DFT (r2SCAN) gives BaCa₂LaMnFeNb₂O₁₂ (Cc) a crystal density of 5.50 g/cm3 and an atomisation energy per atom of 6.20 eV per atom.

DFT (PBEsol) predicts that ordered In₀.₇₅Al₀.₂₅Bi (P4̄3m) has a crystal density of 6.89 g/cm3, a formation energy with respect to competing phases of 79 meV atom⁻¹ and a Fermi-level density of states of 0.04 per eV per atom.

DFT (r2SCAN) gives Ti₃NbGe₂ (P6̄2m) a crystal density of 6.36 g/cm3, a formation energy with respect to competing phases of 74 meV atom⁻¹, an atomisation energy per atom of 5.29 eV per atom and a Fermi-level density of states of 0.40 per eV per atom.

DFT (r2SCAN) predicts that Sr₂In₃N₂ (I4/mmm) has a crystal density of 5.36 g/cm3, a formation energy with respect to competing phases of 274 meV atom⁻¹, an atomisation energy per atom of 3.21 eV per atom and a Fermi-level density of states of 0.41 per eV per atom.

DFT (r2SCAN) predicts that FeScGaAlN₄ (P2₁) has a crystal density of 4.45 g/cm3, a formation energy with respect to competing phases of 143 meV atom⁻¹ and an atomisation energy per atom of 5.30 eV per atom.

DFT (r2SCAN) predicts that YCu₂O₄ (C2/c) has a crystal density of 6.13 g/cm3, a formation energy with respect to competing phases of -47 meV atom⁻¹ and an atomisation energy per atom of 5.23 eV per atom.

DFT (r2SCAN) predicts that ZnPdScF₇ (P1̄) has a crystal density of 4.40 g/cm3, a formation energy with respect to competing phases of 21 meV atom⁻¹ and an atomisation energy per atom of 4.46 eV per atom.

r²SCAN+U+rVV10 gives GeW2O7 (P21) a crystal density of 8.45 g/cm3 and a formation energy with respect to competing phases of 48 meV atom⁻¹.

r²SCAN+rVV10 predicts that CuAl₂Sn₂P₅ (C2) has a crystal density of 3.93 g/cm3, a formation energy with respect to competing phases of 10 meV atom⁻¹ and an atomisation energy per atom of 3.98 eV per atom.

DFT (r2SCAN) predicts that Heusler TiMnCo₂ (Fm3̄m) has a crystal density of 7.33 g/cm3, a formation energy with respect to competing phases of -27 meV atom⁻¹, an atomisation energy per atom of 4.72 eV per atom and a Fermi-level density of states of 0.36 per eV per atom.

r²SCAN+U predicts that MgVO₂ (R3̄m) has a crystal density of 4.61 g/cm3 and a formation energy with respect to competing phases of -1 meV atom⁻¹.

DFT (r2SCAN) predicts that FeCo2Pd2Pt (Amm2) has a crystal density of 12.01 g/cm3, a formation energy with respect to competing phases of 83 meV atom⁻¹, an atomisation energy per atom of 4.75 eV per atom and a Fermi-level density of states of 0.41 per eV per atom.

r²SCAN+rVV10 predicts that Ge3As6S (C2/m) has a crystal density of 4.71 g/cm3, a formation energy with respect to competing phases of 15 meV atom⁻¹ and an atomisation energy per atom of 3.46 eV per atom.

r²SCAN+rVV10 gives BaCr2Te4 (Pnma) a crystal density of 6.11 g/cm3, a formation energy with respect to competing phases of 25 meV atom⁻¹, an atomisation energy per atom of 3.72 eV per atom and a Fermi-level density of states of 0.05 per eV per atom.

r²SCAN+rVV10 gives AgZn₂InSe₄ (P3m1) a crystal density of 6.16 g/cm3 and an atomisation energy per atom of 3.11 eV per atom.

DFT (r2SCAN) gives Mn₂Hf₃MoN₃ (Cmme) a crystal density of 11.36 g/cm3, a formation energy with respect to competing phases of 82 meV atom⁻¹, an atomisation energy per atom of 6.27 eV per atom and a Fermi-level density of states of 0.43 per eV per atom.

DFT (r2SCAN) gives Ba₃YInSb₄ (P2₁/c) (spin-unpolarized) a crystal density of 5.21 g/cm3 and an atomisation energy per atom of 3.64 eV per atom.

DFT (r2SCAN) gives LaScHfO5 (Pbam) a crystal density of 6.65 g/cm3, a formation energy with respect to competing phases of 70 meV atom⁻¹ and an atomisation energy per atom of 7.35 eV per atom.

DFT (r2SCAN) predicts that TaZn (Imma) has a crystal density of 13.17 g/cm3, a formation energy with respect to competing phases of 19 meV atom⁻¹, an atomisation energy per atom of 4.84 eV per atom and a Fermi-level density of states of 0.40 per eV per atom.

DFT (r2SCAN) gives Sr₂YbTaO₆ (P2₁/c) a crystal density of 7.51 g/cm3, a formation energy with respect to competing phases of -52 meV atom⁻¹ and an atomisation energy per atom of 6.44 eV per atom.

r²SCAN+rVV10 gives MgAlSb (R3̄m) a crystal density of 3.90 g/cm3, a formation energy with respect to competing phases of 151 meV atom⁻¹, an atomisation energy per atom of 2.96 eV per atom and a Fermi-level density of states of 0.19 per eV per atom.

r²SCAN+U gives MnSnO₄ (I4₁md) a crystal density of 6.15 g/cm3 and a formation energy with respect to competing phases of 58 meV atom⁻¹.

DFT (r2SCAN) predicts that Nb₂V₅MnSiB₄ (Imm2) (spin-unpolarized) has a crystal density of 6.48 g/cm3, an atomisation energy per atom of 5.84 eV per atom and a Fermi-level density of states of 0.701 per eV per atom.

DFT (r2SCAN) predicts that Bi2RuO5 (P21/c) has a crystal density of 8.44 g/cm3, a formation energy with respect to competing phases of 97 meV atom⁻¹ and an atomisation energy per atom of 4.29 eV per atom.

r²SCAN+rVV10 predicts that Mn2VS3 (R-3c) has a crystal density of 4.34 g/cm3, a formation energy with respect to competing phases of 11 meV atom⁻¹ and an atomisation energy per atom of 4.68 eV per atom.

r²SCAN+U gives BaCaLaF7 (P21/c) (no spin) a crystal density of 4.97 g/cm3.

DFT (r2SCAN) predicts that γ-GeSi₂N₄ has a crystal density of 5.01 g/cm3, a formation energy with respect to competing phases of 95 meV atom⁻¹ and an atomisation energy per atom of 5.44 eV per atom.

DFT (r2SCAN) gives TaRh3Ge3 (Pnma) a crystal density of 10.79 g/cm3, a formation energy with respect to competing phases of 202 meV atom⁻¹, an atomisation energy per atom of 5.51 eV per atom and a Fermi-level density of states of 0.65 per eV per atom.

DFT (r2SCAN) predicts that double perovskite Sr₂CrOsO₆ (R3̄) has a crystal density of 7.19 g/cm3, a formation energy with respect to competing phases of -76 meV atom⁻¹ and an atomisation energy per atom of 5.65 eV per atom.

DFT (r2SCAN) predicts that BaSnRuO₅ (P6̄m2) has a crystal density of 6.89 g/cm3, a formation energy with respect to competing phases of 58 meV atom⁻¹ and an atomisation energy per atom of 5.15 eV per atom.

DFT (r2SCAN) predicts that Zr₃Si (I4̄) (spin-unpolarized) has a crystal density of 6.05 g/cm3, an atomisation energy per atom of 6.01 eV per atom and a Fermi-level density of states of 1.097 per eV per atom.

DFT (r2SCAN) predicts that Ni5Zn (P63/mcm) has a crystal density of 9.14 g/cm3, a formation energy with respect to competing phases of 34 meV atom⁻¹, an atomisation energy per atom of 4.17 eV per atom and a Fermi-level density of states of 1.03 per eV per atom.